## Sc₃AlO₆ (Pm)
PBE results
remark: doubtful
me*: 0.92 m_e

## Na3NbO8 (I-42m)
PBE results
remark: doubtful
me*: 1.64 m_e

## Al4Sb2AsP (P-42m)
PBE+D3(BJ) results
me*: 0.14 m_e

## Pb₂HfTiO₆ (Amm2)
PBE+U results
me*: 0.30 m_e

## AlBN₂ (P-3m1), at 4.5 GPa
revPBE+D3(BJ) results
me*: 0.48 m_e

## lithium aluminium hydride (LiAlH₄) (I4₁/a)
PBE results
me*: 0.48 m_e

## CuGaSSe (Cc)
RPBE results
me*: 0.08 m_e

## Ge₃Si₃N₈ (R-3m), ε_biax = +1% in the (0001) plane
PBE results
remark: doubtful
me*: 0.32 m_e

## Mg₂ZnO₃ (P-3m1), ε_biax = +1% in the (0001) plane
revTPSS results
me*: 0.29 m_e

## SnWS5 (C2), +3% shear strain between [010] and [100]
PBEsol results
remark: doubtful: the cells may differ in a second way, such as a distortion that only some of them made, so their differences needn't come from the stated change
me*: 0.63 m_e

## scandium niobate (ScNbO₄) (P-4m2), at 6 GPa
PBE results
remark: doubtful
me*: 0.62 m_e

## SnSi₄ (Cm), ε_biax = +1% in the (010) plane
PBE results
remark: doubtful: the gap is so narrow that the bands may be inverted
me*: 0.25 m_e

## PbAl₂HfO₆ (P4/mmm), at 6 GPa
r²SCAN results
me*: 0.56 m_e

## GeSi₄C₇ (P-6), under +0.75% shear between [11-20] and [1-100]
GFN1-xTB (tight binding) results
me*: 0.34 m_e

## SnTe (P63/mmc)
r²SCAN results
me*: 1.15 m_e

## zirconium titanate (ZrTiO₄) (P-4m2), at 8 GPa
PBEsol results
remark: doubtful
me*: 0.94 m_e

## PbGeS₂ (Pmc2₁), -1% axial strain in the [100] direction
optB88-vdW results
me*: 0.62 m_e

## PbCdBr₄, 2D slab, under an in-plane biaxial strain of +0.5%
PBE results
me*: 0.54 m_e

## glaserite-type K₃NaSe₂O₈, +3% axial strain in the [1-100] direction
PBEsol results
me*: 0.55 m_e

## KCuH₂O₂ (C2)
PBE+D3(BJ) results
me*: 0.87 m_e

## MgZnSiO₄ (Imma)
PBEsol results
me*: 0.33 m_e

## HfGe₂SiO₈ (Cmm2)
revPBE results
me*: 0.35 m_e

## In₅P₄As (Cm)
r²SCAN results
me*: 0.06 m_e

## ZrPtS₄ (P2/m), +3% axial strain in the [010] direction
LDA results
me*: 0.45 m_e

## BiSbSe3 (R3m)
r2SCAN+D4 results
me*: 0.15 m_e

## Cs₂Al₂SO₃ (R-3m), ε_biax = +1.5% in the (0001) plane
LDA results
me*: 0.33 m_e

## ZnN₄H₈Br₂ (C2/m)
r²SCAN results
me*: 0.59 m_e

## Ga₂AlB₃N₆ (Amm2)
optB88-vdW results
me*: 0.53 m_e

## ScGa₃O₆ (Cm), ε_biax = +1% in the (001) plane
PBEsol results
me*: 0.28 m_e

## CdMnCl4, sheet, +2% uniaxial strain in its plane, at right angles to a shortest lattice vector, other dimensions held
PBEsol results
me*: 0.94 m_e

## Sr2ZrHfO6 (P4/mmm), on the lattice of Sr2ZrTiO6
LDA results
me*: 0.46 m_e

## BaSrZr2O6 (Amm2), +2.4% biaxial strain in the (001) plane
PBEsol results
remark: doubtful
me*: 0.51 m_e